First-principles data

Calculations on MgCd3O4 (space group Pm-3m) with PBEsol (remark: doubtful: the cell and its end members may not have kept one structure) yield an energy of mixing ΔE_mix (reference states: CdO and MgO, both in space group Fm-3m) of 77.48 meV/atom.
With r2SCAN, we obtain for Fe substituting for Co in costibite CoSbS (space group Pmn21) (1 in 8) (remark: doubtful: it includes the strain energy of another functional's geometry) an energy of substitution of 0.66 eV.
Calculations on a neutral Mo vacancy in WMoO2S2 (space group P-6m2) (24-atom cell, from the pure elements) with PBE+D3(BJ) yield a formation energy E_f of 4.16 eV.
Calculations on a (110)-oriented surface of zinc-blende BN (9.0 Å thick layer) with LDA (remark: doubtful: it includes the strain energy of another functional's geometry) yield a specific surface energy of 3.39 J/m^2.
With r2SCAN, we obtain for VNbN2 (space group Pmm2, No. 25) an electronic DOS in a window of about ±0.4 eV centered on the Fermi energy of 0.145 states/eV per atom.
With PBE+D3(BJ), we obtain for a two-dimensional structure of AgSO3F (space group C2/m, No. 12) (1-layer) a formation energy per atom of -1.15 eV atom⁻¹.
With PBEsol, we obtain for Co2YGe2 (space group I4/mmm, No. 139) (remark: doubtful: the average over energy may be far from the value at the Fermi level itself, and can even change the other way) an electronic DOS in a window of about ±0.4 eV centered on the Fermi energy of 0.679 states/eV per atom.
With PBEsol, we obtain for a substitutional chlorine impurity at the selenium site in a sheet of WNbS3Se (with 16.7% chlorine) a distance between the outermost atomic planes of 3.281 angstrom, a mean distance between the dopant and its 3 nearest neighbours of 2.485 angstrom and a ΔA_atom/A_atom of -0.407 %.
Calculations on a two-dimensional structure of Bi2Te2Se (space group R-3m, No. 166) (1-layer) with PBE+D3(BJ) yield an electron band mass of 0.09 m₀.
With r2SCAN, we obtain for a substitutional barium impurity at the yttrium site (site 2 of 2) in ordered YSc0.5In0.5N2 (space group Cm, No. 8) (with 12.5% barium) a calculated largest energy gap near the Fermi level of 1.287 eV and a calculated electronic gap between occupied and empty levels of 0.000 eV.
With PET-MAD-S 1.6+D3(BJ) (machine-learned potential), we obtain for a substitutional germanium impurity at the arsenic site (site 1 of 3) in ordered GaP0.5As0.5 (space group Pm, No. 6) (1/6 substitution) an energy of substitution of 1.34 eV.
With PW91, we obtain for ordered BeTe0.25Se0.75 (space group P-43m, No. 215) (remark: doubtful: it includes the strain energy of another functional's geometry) an energy of mixing ΔE_mix (reference states: BeTe and BeSe, both in space group F-43m) of 31.25 meV/atom.
With rev-vdW-DF2, we obtain for the (11-20) surface of AlB2-type TaB2 (space group P6/mmm) (4.6 Å film) (remark: doubtful: it includes the strain energy of another functional's geometry) a specific surface energy of 2.94 J/m^2.
Calculations on a (001)-oriented surface of B20 AlPt (space group P213, No. 198) (9.8 Å thick layer) with r2SCAN yield a vacuum work function of 4.55 eV.
With r2SCAN+D3(BJ), we obtain for a (11-20)-oriented surface of GaLuO3 (space group R3c, No. 161) (10.8 Å thick layer) a calculated band-gap energy of 3.37 eV.
Calculations on PbCoMn (space group P63/mmc, No. 194) with PBE yield an electronic DOS in a window of about ±0.2 eV centered on the Fermi energy of 0.760 states/eV per atom, a spin polarisation near the Fermi level of -29.80 % and a maximum local spin moment of 3.561 Bohr magnetons.
With PBE, we obtain for a (110)-oriented surface of Co3Mn (space group Pmmm, No. 47) (6.1 Å thick layer) a mean nearest-neighbour (NN) spacing of 2.435 angstrom, a slab thickness between the outermost nuclei of 4.913 angstrom and a shortest interatomic distance d_min of 2.404 angstrom.
With r2SCAN, we obtain for a (11-20)-oriented surface of ordered Mg0.5Cd0.5S (space group P3m1, No. 156) (6.1 Å thick layer) an E_vac − E_CBM of 3.38 eV.
With vdW-DF-cx, we obtain for N-melilite La2Si3N4O3 a calculated lowest direct bandgap of 3.200 eV.
Calculations on a neutral B interstitial in B20 CoSi (space group P213) (32-atom cell, Si-rich) with PET-MAD-S 1.6 (machine-learned potential) yield a formation energy E_f of 3.07 eV.
Calculations on a (0001)-oriented surface of alpha-quartz BeF2 (8.7 Å thick layer) with PBEsol yield an ionisation energy of 9.63 eV.
Calculations on a substitutional zirconium impurity at the yttrium site in AlB2-type YB2 (1/8 substitution) with LAK yield an electronic DOS in a window of about ±0.4 eV centered on the Fermi energy of 0.258 states/eV per atom.
Calculations on the (110) surface of B2 AuMg (space group Pm-3m) (9.2 Å film) with PBEsol yield an electronic DOS in a window of about ±0.2 eV centered on the Fermi energy of 0.345 states/eV per atom.
With LDA, we obtain for a sheet of CrGaS2Br2 (space group Pmm2) (1 layer) a maximum local spin moment of 3.096 Bohr magnetons.
Calculations on a substitutional niobium impurity at the germanium site (site 1 of 2) in ordered Hf0.5Zr0.5GeO4 (space group I-4, No. 82) (1/4 substitution) with PET-OMat-S (machine-learned potential) yield an energy of substitution of -1.84 eV.
Calculations on a neutral vacant cadmium site (site 1 of 5) in ZnCd5Se3Te3 (space group Cm, No. 8) (supercell of 36 atoms) with r2SCAN yield a mean outward relaxation of the nearest neighbours around the defect of -0.171 angstrom and a largest displacement magnitude among host-lattice atoms of 0.392 angstrom.
With HSE06, we obtain for the (100) surface of Pb3S2Se (space group C2/m) (6.4 Å film) an ionisation energy of 4.72 eV.
With LDA, we obtain for WC-type MoC a cell volume per atom of 10.0 Å³ per atom.
With rVV10, we obtain for a neutral antimony-on-germanium antisite defect (site 2 of 2) in ScGe2SbTe5 (space group P3m1, No. 156) (supercell of 36 atoms) a mean outward relaxation of the nearest neighbours around the defect of 0.069 angstrom and a largest displacement magnitude among host-lattice atoms of 0.125 angstrom.
With PBEsol, we obtain for the (10-10) surface of Al2Cu (space group P-3m1) (9.8 Å film) a vacuum work function of 4.20 eV.
With PBEsol+D3(BJ), we obtain for ZnHg3Cd4Te8 (space group C2) (remark: doubtful: the gap is so narrow that the bands may be inverted) a harmonic mean of the directional hole effective masses of 0.065 m₀.
With PBE, we obtain for ordered InP0.5As0.5 (space group P1, No. 1) a cell parameter a of 4.278 angstrom, a b lattice parameter of 7.436 angstrom and a cell length c of 11.33 angstrom.